SevenNet-0 (machine-learned potential) predicts that Al$_4$MnNi$_2$ [R$\bar{3}$m, #166] has a wavenumber of the lowest-lying optical phonon at the Brillouin zone centre (negative if imaginary) of 109.7 cm^-1. PBEsol predicts that PbRhSc$_3$SiY$_3$ [P$\bar{6}$, #174] ((0001) in-plane biaxial strain of -2.4%) has a V/N of 23 Å3/atom. r²SCAN predicts that ordered Hg$_{0.25}$Mg$_{0.75}$S$_{0.875}$Se$_{0.125}$ [P3m1, #156] has a hole effective mass (harmonic mean over directions) of 0.537 m0. r²SCAN predicts that Ga$_2$Y$_3$Zn [P4/mmm, #123] has an a-axis lattice constant of 3.545 Å, a cell parameter along the c axis of 10.80 Å, a mass per unit volume of 5.771 g/cm³ and a nearest-neighbor distance averaged over all atoms of 3.078 Å. PBEsol gives monoclinic Cs<sub>4</sub>BiAsO<sub>5</sub> [Cm, monoclinic] (remark: doubtful) a hole effective mass (harmonic mean over directions) of 3.700 m0. HSE06+D3(BJ) predicts that MgO$_6$Zn$_5$ [C222, #21] has a calculated energy band gap of 2.8 eV. LDA predicts that CoMg$_5$Pd$_4$ [P4/mmm, #123] has a calculated energy band gap of 0.0 eV. r²SCAN gives Ru3Co2 [I4/mmm] (-1.2% uniaxial strain along [001]) (remark: doubtful: it relaxed to a cell whose proportions differ from the given one's by over 8%) a V/N of 13 Å3/atom.